First-principles data

| Crystal | Space group | Theory | Result |
|---|---|---|---|
| tetragonal Ag₂CdSiO₄ | No. 82 | r²SCAN shifted to the HSE06 gap | long-wavelength refractive index 2.01; high-frequency dielectric constant ε∞ 4.06; n(589 nm) 2.10; long-wavelength birefringence 0.019; birefringence (λ = 589 nm) 0.020; energy at which direct absorption first reaches 1 per micrometre 2.84 eV |
| rhombohedral Sr₂Zn₁₅In₂ | No. 166 | DFT (r2SCAN) | resistivity–mean free path product along the worst axis 23.7 ×10⁻¹⁶ Ω m² |
| C20H8Cl2N4O4 | P21/c | hybrid DFT (HSE06) | calculated min. direct gap 3.21 eV; calculated E_gap with SO coupling 3.18 eV |
| monoclinic Be₂NpI₈ | No. 12 | r²SCAN+rVV10 | magnetization M 0.00 Bohr magnetons per atom |
| rhombohedral Ca₄Pt₃Ag | No. 166 | DFT (r2SCAN) | Ca 3d projected DOS at the Fermi level (states/eV per Ca atom) 0.15; Pt 5d projected DOS at the Fermi level (states/eV per Pt atom) 0.090; Ag 4d projected DOS at the Fermi level (states/eV per Ag atom) 0.015 |
| tetragonal FePd₄Zn | No. 123 | DFT (r2SCAN) | Fe 3d projected DOS at the Fermi level (states/eV per Fe atom) 0.63; Pd 4d projected DOS at the Fermi level (states/eV per Pd atom) 0.24; Zn 3d projected DOS at the Fermi level (states/eV per Zn atom) 0.008 |
| tetragonal Rh₃SnB | No. 127 | DFT (r2SCAN) | DOS at the Fermi level (SOC included) 0.18 per eV per atom |
| hexagonal Zr₃RhGa₅ | No. 189 | DFT (r2SCAN) | Zr 4d orbital occupancy per atom 3.0; barycentre of the filled part of the Zr 4d band referenced to the Fermi energy -2.49 eV; Rh 4d orbital occupancy per atom 8.3; barycentre of the filled part of the Rh 4d band referenced to the Fermi energy -3.33 eV; Ga 4s orbital occupancy per atom 1.0; barycentre of the filled part of the Ga 4s band referenced to the Fermi energy -7.63 eV |
| tetragonal ScInSn₂ | No. 123 | DFT (r2SCAN) | resistivity–mean free path product along the worst axis 11.6 ×10⁻¹⁶ Ω m² |
| triclinic C₆H₁₀N₄O₄ | No. 2 | r²SCAN+rVV10 | H–O nearest-neighbor distance 0.97 Å; H–N nearest-neighbor distance 1.01 Å; C–H nearest-neighbor distance 1.08 Å; C–O nearest-neighbor distance 1.22 Å; O–N nearest-neighbor distance 1.27 Å; C–N nearest-neighbor distance 1.30 Å |
| trigonal CaRhF₆ | No. 149 | DFT (r2SCAN) | calcium electric field gradient (Vzz) -1.20 ×10²¹ V/m²; quadrupole asymmetry parameter for calcium 0.00; Ca quadrupolar coupling constant CQ (absolute value) 1.19 MHz; frequency of the uppermost Ca NQR line 0.255 MHz; rhodium electric field gradient (Vzz) 24.7 ×10²¹ V/m²; quadrupole asymmetry parameter for rhodium 0.00 |
| monoclinic Ca₃Cu₂Ga₄ | No. 12 | DFT (r2SCAN) | ε″ (interband, 3 eV) 6.0; ε″ (interband, 5 eV) 5.9 |